First-principles data

the reaction CO* → C* + O* on Ir(100); rev-vdW-DF2; length of the breaking C-O bond in the transition state: 2.00 angstrom; rigid-slab imaginary frequency at the first-order saddle point, given as a positive number: 432 1/cm; q$_{ads}$(TS), net Bader charge: -0.93 e; zero-point energy correction to the forward activation energy: -0.07 eV